Calculated properties

* VPtSe₄, phosphorus at the selenium position (site 3 of 4) in a sheet, with 3.12% phosphorus: r2SCAN (remark: doubtful) electron affinity 4.83 eV
* InGa2AlS6 [C2/c], (001) surface, 9.3 Å film: PBEsol electron affinity 4.88 eV
* Cs₂PbF₆ [P-3m1], (10-10) facet, d_slab = 11.1 Å: r²SCAN+SOC electron affinity 3.21 eV
* CaZnPH [P6₃mc], (11-20) facet, d_slab = 7.9 Å: PBEsol electron affinity 2.80 eV
* V₂CdBr₆, hafnium at the vanadium position in a sheet, substituted fraction x = 1/10: PBEsol electron affinity 3.72 eV
* Ag3AsS4 [Pmn21], (100) surface, 7.7 Å film: LDA electron affinity 4.60 eV
* RaPo₃ [P4/mbm], (100) facet, d_slab = 4.1 Å: BEEF-vdW electron affinity 3.92 eV
* Rb₂NiH₄, (100) thin film, thickness ≈ 9 Å, indices referred to the ordered cell, Cl substituted for the outermost H: LDA+U electron affinity 4.10 eV
* monoclinic GeO2 [P21/c], (001) surface, 4.4 Å film: MS-B86bl electron affinity 4.87 eV
* InGa₂PSb₂ [Cm], (010) facet, d_slab = 8.5 Å: PBEsol electron affinity 3.94 eV
* BaAg₂SiSe₂Te₂ [Fmm2], (110) facet, d_slab = 10.9 Å: PBEsol electron affinity 3.90 eV
* gallium(I) tetrachloroaluminate [P2₁/c], (001) facet, d_slab = 4.7 Å: HSE06 electron affinity 2.14 eV
* Sr4Sb2O [I4mm], (100) surface, 9.9 Å film: r2SCAN electron affinity 2.20 eV
* lanthanum orthoantimonate [I4₁/a], (001) facet, d_slab = 5.8 Å: PBEsol electron affinity 4.18 eV
* Tl2Cu2GeTe4 [Fmm2], (110) surface, 16.5 Å film: HSE06 electron affinity 4.26 eV
* CsAu₂F₇ [C2/c], (001) facet, d_slab = 9.4 Å: PBEsol electron affinity 5.79 eV
* CdHg2STe2 [Imm2], (100) surface, 4.5 Å film: SCAN+rVV10 electron affinity 4.22 eV
* silver(III) oxide [Fdd2], (110) facet, d_slab = 12.1 Å: PBEsol electron affinity 6.14 eV
* Sr₂ZnNAs [P2₁/m], (100) facet, d_slab = 19.5 Å: r2SCAN electron affinity 1.38 eV
* CrSeI [P21/m], sheet, 2 layers: r²SCAN+rVV10 electron affinity 4.52 eV
* Bi₃AsSe₃ [P2₁/m], (010) facet, d_slab = 6.3 Å: HSE12s electron affinity 4.73 eV
* Ge [P43212], (100) surface, 8.9 Å film, hydrogen-capped: rMS-RPBEl electron affinity 3.67 eV
* AsP [P3m1], ultrathin sheet, 1 ML: HSE06+D3(BJ) (remark: doubtful) electron affinity 3.97 eV
* K₂HgGeSe₄ [I-42m], (100) facet, d_slab = 11.9 Å: HSE06 electron affinity 3.44 eV
* rosiaite-type manganese antimonate, (11-20) facet, d_slab = 7.8 Å: r2SCAN electron affinity 5.93 eV
* Mg₂Cd₂ZnS₅ [Cm], (010) facet, d_slab = 6.0 Å: PBEsol electron affinity 3.64 eV
* ZnTe [Pmmn], (010) surface, 13.2 Å film: BEEF-vdW electron affinity 3.96 eV [measured: ZnTe (F-43m): electron affinity = 3.5 eV (300 K)]
* InGa2AlO6 [R-3], (11-20) surface, 7.8 Å film: TM electron affinity 4.97 eV
* BeCdSSe [P3m1], (11-20) facet, d_slab = 17.1 Å: PBEsol+D3(BJ) electron affinity 3.75 eV
* Sr₂Ca₂SbBiO [I4mm], (100) facet, d_slab = 4.8 Å: HISS+SOC electron affinity 2.31 eV
* lanthanum vanadate [I4₁/a], (001) facet, d_slab = 11.9 Å: mTASK electron affinity 2.88 eV
* W₂SeTe₃ [Cm], ultrathin sheet, layer count 2: HSEsol (remark: doubtful) electron affinity 3.45 eV